Simulation summary

crystal, system, theory, remark, ground-state QTAIM charge of Mo [e], q_Bader(Mo) with the core hole (hole charge included) [e]
bare Mo(110) surface, "surface Mo atom (bonded to 10 Mo, and to Mo of the adsorbate; level with the adsorbate-free surface's top heavy atom) beside reacted MoF6 (split into F4Mo (on Mo) and 2 × F (on Mo)), θ = 0.89 nm⁻²", r²SCAN on r²SCAN+rVV10 geometries, other products may be lower, 0.06, -0.42